Relaxed structures from a DFT study of the aqueous cleavage of the Si-O bond of Si(OH)F2-OSiH3 (a cluster model of SiO2) by OH⁻; 1 further explicit water

They can include metastable forms and fragments. Learned potentials proposed many of the starting structures.

The reactants' complex (2 F, 7 H, 4 O and 2 Si atoms, charge -1, singlet), relaxed in B3LYP-D4 in a continuum of water:
15
pbc="F F F"
O -0.539 -1.024 0.232
Si -1.296 0.165 -0.438
F -2.822 0.332 0.08
F -1.525 -0.032 -2.031
O -0.636 1.642 -0.291
Si 0.574 2.54 0.376
O -0.882 -3.555 -0.546
O 2.104 -0.887 0.599
H -0.351 -3.653 -1.35
H 0.902 2.035 1.73
H 1.778 2.476 -0.486
H 0.099 3.94 0.464
H -0.752 -2.603 -0.273
H 1.115 -0.932 0.482
H 2.23 -0.444 1.451

The products' complex (2 F, 7 H, 4 O and 2 Si atoms, charge -1, singlet), relaxed in B3LYP-D4 in a continuum of water:
15
pbc="F F F"
O 0.961 -2.654 -0.873
Si 0.329 -1.525 0.194
F -0.2 -0.525 -1.092
F 0.886 -2.495 1.507
O 0.525 2.273 0.299
Si -0.837 2.534 -0.594
O -1.258 -1.65 0.721
O 1.293 -0.24 0.721
H 0.829 -2.412 -1.8
H -0.639 2.248 -2.038
H -1.994 1.746 -0.099
H -1.143 3.979 -0.443
H -1.349 -2.195 1.515
H 0.823 1.333 0.442
H 1.773 -0.415 1.543

An intermediate (2 F, 7 H, 4 O and 2 Si atoms, charge -1, singlet), relaxed in B3LYP-D4 in a continuum of water:
15
pbc="F F F"
O -0.187 2.35 1.41
Si 0.251 1.169 0.305
F 0.667 2.403 -0.803
F -0.121 -0.073 1.456
O -0.886 0.564 -0.759
Si -1.899 -0.729 -0.728
O 1.816 0.542 0.236
O 2.042 -2.176 -0.254
H -0.491 1.983 2.253
H -2.872 -0.648 0.391
H -2.651 -0.722 -2.007
H -1.152 -2.009 -0.629
H 2.391 1.026 -0.375
H 1.134 -2.466 -0.43
H 1.957 -1.213 -0.066
